Calculated properties

crystal  case  theory  remark  result
gaseous SnF4(thf)  name: tetrafluoro(tetrahydrofuran)tin  G0W0@ωB97X-D3(BJ)//ωB97X-D3(BJ)  not checked against measurements  binding energy of occupied level 20 (counted from the highest, with levels of like energy grouped) 26.3 eV; binding energy of occupied level 21 (counted from the highest, with levels of like energy grouped) 33.8 eV; binding energy of occupied level 22 (counted from the highest, with levels of like energy grouped) 34.9 eV; binding energy of occupied level 23 (counted from the highest, with levels of like energy grouped) 35.8 eV
gaseous Zn(EtCp)2  name: bis(ethylcyclopentadienyl)zinc  G0W0@ωB97X-D3(BJ)//ωB97X-D3(BJ)  not checked against measurements  binding energy of occupied level 20 (counted from the highest, with levels of like energy grouped) 17.0 eV; binding energy of occupied level 21 (counted from the highest, with levels of like energy grouped) 17.1 eV; binding energy of occupied level 22 (counted from the highest, with levels of like energy grouped) 17.5 eV; binding energy of occupied level 23 (counted from the highest, with levels of like energy grouped) 17.8 eV; binding energy of occupied level 24 (counted from the highest, with levels of like energy grouped) 18.0 eV; binding energy of occupied level 25 (counted from the highest, with levels of like energy grouped) 20.2 eV